Task: estimate the r2SCAN+D4 result for Li2C2H2N10·3H2O (P-1).
Answer: enthalpy of formation -0.45 eV/atom

Task: estimate the r2SCAN+rVV10 result for AlSiS (R-3m).
Answer: enthalpy of formation -0.68 eV/atom

Task: estimate the DFT-PBEsol result for V5Sb4 (I4/m).
Answer: enthalpy of formation -0.17 eV/atom

Q: What does DFT-r2SCAN give for Sc2CoGa8 (P4/mmm)?
A: The enthalpy of formation is -0.47 eV/atom.

Q: What does r2SCANh give for Ba5Bi2O2 (Pnma)?
A: The enthalpy of formation is -1.94 eV/atom.

Q: What does HSE06+D3 give for PbSnS2 (Pmc21)?
A: The enthalpy of formation is -0.57 eV/atom.

Q: What does r2SCAN+rVV10 give for RbCuMnSe2 (I-4m2)?
A: The enthalpy of formation is -0.96 eV/atom.

Task: estimate the DFT-HSE06 result for MgB7 (Imma).
Answer: enthalpy of formation -0.15 eV/atom

Q: What does HSEsol give for In31GaSe32S16 (Cm)?
A: The enthalpy of formation is -0.61 eV/atom.

Task: estimate the DFT-r2SCAN result for linnaeite (tricobalt tetrasulfide).
Answer: enthalpy of formation -0.54 eV/atom
Experiment gives Co3S4 (Fd-3m) a formation enthalpy of -347.5 kJ/mol (linnaeite, 298 K).

Task: estimate the DFT-r2SCAN result for Gd2Si4CN6 (P21/c).
Answer: enthalpy of formation -1.37 eV/atom

Q: What does HSE06+D3 give for In4Sb2S9 (P21/m)?
A: The enthalpy of formation is -0.58 eV/atom.

Q: What does DFT-r2SCAN give for Cu3O2(BO3) (P21/c)?
A: The enthalpy of formation is -1.22 eV/atom.

Task: estimate the DFT-r2SCAN result for YHf4N6 (C2/m).
Answer: enthalpy of formation -1.86 eV/atom

Task: estimate the DFT-r2SCAN result for PrTiGe (P4/nmm).
Answer: enthalpy of formation -0.73 eV/atom

Task: estimate the DFT-r2SCAN result for LiMgAg3 (P21/m).
Answer: enthalpy of formation -0.16 eV/atom